DFT results

Calculations on the recoil ejection of AlF from the surface of initially bare Al(110), then modified (added F: 8.9 per nm²) (kick along the outward normal to the group AlF as a whole, which has 4 Al-F and 1 Al-Al bonds to the surface and whose Al lies 1.43 Å below the highest atom, 0.90 nm² cell at 0 K, one trajectory after a recoil of 11.63 eV) with r²SCAN molecular dynamics yield an AlF height at 7.77 fs relative to its initial position of 0.53 angstrom, an AlF height at 15.92 fs relative to its initial position of 1.02 angstrom, an AlF height at 26.68 fs relative to its initial position of 1.57 angstrom, an AlF height at 37.68 fs relative to its initial position of 2.06 angstrom, an AlF height at 50.56 fs relative to its initial position of 2.55 angstrom and an AlF height at 65.28 fs relative to its initial position of 3.03 angstrom.